First-principles data

crystal & symmetry & system & theory & result \\
\hline
delafossite YCuO2 & R-3m & - & r2SCAN+U & formation energy -2.67 eV per atom \\
hexagonal ZnAl & P-6m2 & face: (0 0 1) & a learned potential, on slabs that it relaxed and DFT didn't & mean surface energy of the equilibrium shape, from slabs that a learned potential relaxed and DFT didn't 0.91 J/m²; share of the equilibrium shape on its main form of face, from slabs that a learned potential relaxed and DFT didn't 30 %; flatness of the equilibrium shape, from slabs that a learned potential relaxed and DFT didn't 1.05; elongation of the equilibrium shape, from slabs that a learned potential relaxed and DFT didn't 1; sphericity of the equilibrium shape, from slabs that a learned potential relaxed and DFT didn't 0.96; share of the equilibrium shape on {001}, from slabs that a learned potential relaxed and DFT didn't 17 % \\
hexagonal KBeAs & P6_3/mmc & - & HSE06 & computed least direct gap 1.83 eV \\
monoclinic Sc3C2(11-2) & C2/m & - & r2SCAN & surface energy 1.20 J/m² \\